Within LAK on r²SCAN geometries, an In atom (neighbours O at 2.10, 2.11, 2.13 and 2.14 Å; nearest metal In at 3.12 Å; 2.18 Å from the defect) with the most spin in its sphere at an O vacancy (charge +1; the missing O was bonded to 2 In, 1 Ga and 1 Zn; nearest metals Ga at 1.9 Å, Zn at 2.0 Å, In at 2.2 Å, In at 2.3 Å and In at 3.7 Å) in melt-quenched amorphous InGaZnO4 (quench rate 270 K/ps) (remark: not checked against measurements; a learned potential made the glass; it may ionize in a larger cell; the isotropic part lacks core polarization; this form is never the stable one in HSE06) is found to have an isotropic part of the ¹¹⁵In hyperfine tensor of 1381 MHz, a ¹¹⁵In HFCC (smallest-magnitude principal component) of 1352 MHz, a principal hyperfine parameter Aii of ¹¹⁵In (second largest in magnitude) of 1355 MHz and a largest-magnitude principal value of the ¹¹⁵In hyperfine tensor of 1437 MHz.

Within r2SCAN, an In atom (neighbours O at 2.07, 2.09, 2.12 and 2.23 Å; nearest metal Ga at 2.87 Å; 1.93 Å from the defect) at an O vacancy (charge +1; the missing O was bonded to 1 In, 2 Ga and 1 Zn; nearest metals Ga at 1.8 Å, In at 1.9 Å, Ga at 2.1 Å, Zn at 2.5 Å and Zn at 3.5 Å) in amorphous InGaZnO_x (In/Ga/Zn molar ratio 1/2/1) (remark: not checked against measurements; a learned potential made the glass; this method's Ga and In couplings were 30 to 70% too small in two measured radicals; the isotropic part lacks core polarization; this form is never the stable one in HSE06) is found to have an isotropic part of the ¹¹⁵In hyperfine tensor of 1137 MHz, a ¹¹⁵In HFCC (smallest-magnitude principal component) of 1057 MHz, a principal hyperfine parameter Aii of ¹¹⁵In (second largest in magnitude) of 1064 MHz and a largest-magnitude principal value of the ¹¹⁵In hyperfine tensor of 1289 MHz.

Within r2SCAN, an In atom (neighbours O at 2.10, 2.16, 2.18, 2.19, 2.20 and 2.34 Å; nearest metal Zn at 3.11 Å; 3.91 Å from the defect) at interstitial H (charge 0; as H on metal; nearest metals Zn at 1.7 Å, In at 1.8 Å, Zn at 2.7 Å, Ga at 3.3 Å and In at 3.4 Å) in amorphous InGaZnO_x (In/Ga/Zn molar ratio 1/1/2) (remark: a learned potential made the glass; the structure isn't a minimum in HSE06; this method's Ga and In couplings were 30 to 70% too small in two measured radicals; the isotropic part lacks core polarization; this form is never the stable one in HSE06) is found to have an isotropic part of the ¹¹⁵In hyperfine tensor of -118 MHz, a ¹¹⁵In HFCC (smallest-magnitude principal component) of -115 MHz, a principal hyperfine parameter Aii of ¹¹⁵In (second largest in magnitude) of -118 MHz and a largest-magnitude principal value of the ¹¹⁵In hyperfine tensor of -120 MHz.

An In atom (neighbours O at 2.08, 2.08, 2.10 and 2.36 Å; H at 1.96 and 2.10 Å; nearest metal Zn at 2.96 Å; 1.91 Å from the defect) at an O vacancy holding two H (charge +1; as two H on metals; the missing O was bonded to 1 In and 3 Zn; nearest metals Zn at 1.7 Å, In at 1.9 Å, Zn at 2.2 Å, Zn at 2.7 Å and In at 3.2 Å) in a-InZnO (In:Zn = 1:2) was studied in r2SCAN (remark: a learned potential made the glass; this method's Ga and In couplings were 30 to 70% too small in two measured radicals; the isotropic part lacks core polarization; this form is never the stable one in HSE06), where its isotropic part of the ¹¹⁵In hyperfine tensor equals -206 MHz, its ¹¹⁵In HFCC (smallest-magnitude principal component) equals -188 MHz, its principal hyperfine parameter Aii of ¹¹⁵In (second largest in magnitude) equals -211 MHz and its largest-magnitude principal value of the ¹¹⁵In hyperfine tensor equals -220 MHz.